Calculated properties

cadmium sulfide (Imm2, #44)
functional: r2SCAN+rVV10
density: 4.37 g/cm³
energy relative to the most stable decomposition products: 103 meV/atom
cohesive energy: 2.89 eV atom⁻¹
expt.: CdS (P63mc): cohesive energy = 2.85 eV per atom (Born-Haber cycle); CdS (hexagonal, P63mc): density = 4.8 g/cm³

indium iodate (R-3, #148)
functional: DFT-r2SCAN
shear modulus G: 17 GPa
tensile modulus: 44 GPa

ordered CuGa<sub>0.5</sub>Al<sub>0.5</sub>Te<sub>2</sub> (Pmn2<sub>1</sub>, #31)
functional: r2SCAN+rVV10
bulk modulus K: 58 GPa

MgGe2O5 (Cmcm), ion: Cu, by: interstitial, directions: 1
functional: HSE06 (on a learned potential's structures, which DFT didn't relax again where its forces were small, with any size correction from that potential's own relaxations, and in HSE06's lattice)
HSE06 diffusion barrier for interstitial copper along the most favourable path: 1.80 eV

C<sub>2</sub>N<sub>3</sub>TaTi<sub>4</sub> (Immm, #71)
functional: DFT-r2SCAN
heat of formation: -1.5 eV atom⁻¹

Ta9Nb2Tl (P4/nmm), no spin
functional: DFT-r2SCAN
density: 14.87 g/cm³
cohesive energy: 7.16 eV atom⁻¹
N(E<sub>F</sub>): 1.105 per eV per atom

Cs<sub>2</sub>F<sub>6</sub>Te (Fm-3m, #225)
functional: DFT-r2SCAN
net magnetization: 0.0 μB per atom

Ca<sub>3</sub>GaN<sub>3</sub> (P6<sub>3</sub>/m, #176)
functional: DFT-HSE06
calculated band gap: 1.9 eV

SrSc2Zr2Sb2S (P4/mmm)
functional: a learned potential, on a structure that the potential relaxed and DFT didn't
volume of the MLFF-optimized structure without DFT optimization: 23.50 Å³/atom
energy of formation ΔE<sub>f</sub> from a machine-learned interatomic potential at the geometry optimized with that potential rather than DFT: -1.181 eV atom⁻¹
ML-potential decomposition energy (negative if stable, structure relaxed by the potential and not by DFT): 61 meV/atom

Ag2Ru2O7 (Imma)
functional: DFT-r2SCAN
average volume per atom: 12 Å³/atom

Ga<sub>19</sub>O<sub>40</sub>SbSn<sub>5</sub> (Cm, #8)
functional: r2SCANh
average volume per atom: 12 Å³/atom

As<sub>2</sub>CoFeTaTi (Pmn2<sub>1</sub>, #31)
functional: DFT-r2SCAN
average volume per atom: 15 Å³/atom

Ba<sub>5</sub>KNb<sub>8</sub>O<sub>26</sub>Tl (Cm, #8)
functional: DFT-r2SCAN
remark: with most of the surface rearranged
Wulff area ratio A<sub>hkl</sub>/A<sub>total</sub> for the dominant form: 81 %

B<sub>4</sub>BiO<sub>12</sub>Sc<sub>3</sub> (R3, #146), (2-1-13) surface
functional: DFT-r2SCAN
specific surface energy: 1.1 J m-2

AlFe<sub>2</sub>Ti (Fm-3m, #225), compare: mixture
functional: RPBE against the same mixture relaxed again
RPBE energy relative to the mixture of competing phases: -68 meV/atom

CuPd<sub>2</sub> (I4/mmm, #139), (103) surface
functional: DFT-r2SCAN
specific surface energy: 1.6 J m-2

Ba<sub>3</sub>Ni<sub>2</sub>O<sub>9</sub>Pt (Pnma, #62)
functional: r2SCAN+U
heat of formation: -1.9 eV atom⁻¹

FeB-type zirconium monosilicide, (210) surface
functional: DFT-r2SCAN
WF: 4.1 eV

silicon diiodide (Pnma, #62)
functional: DFT-HSE06
calculated band gap: 1.8 eV

C<sub>9</sub>Ta<sub>10</sub> (C2/m, #12)
functional: DFT-r2SCAN
shear modulus G: 197 GPa
tensile modulus: 485 GPa
expt.: TaC0.90 (alloy, B1, Fm-3m): Young's modulus = 477 GPa (polycrystal, 298 K, acoustic measurements)

AsBeGaTe (Pmn2<sub>1</sub>, #31)
functional: r2SCAN+rVV10
bulk modulus K: 67 GPa

N<sub>7</sub>Y<sub>4</sub>Zr<sub>4</sub> (P2/m, #10)
functional: DFT-r2SCAN
density: 6.39 g/cm³
energy relative to the most stable decomposition products: 38 meV/atom
cohesive energy: 6.67 eV atom⁻¹
N(E<sub>F</sub>): 0.32 per eV per atom

Ge<sub>4</sub>O<sub>12</sub>Sn<sub>3</sub>Ti (R-3, #148)
functional: DFT-r2SCAN
shear modulus G: 26 GPa
tensile modulus: 63 GPa

LuTe2 (C2/m)
functional: DFT-r2SCAN
net magnetization: 0.0 μB per atom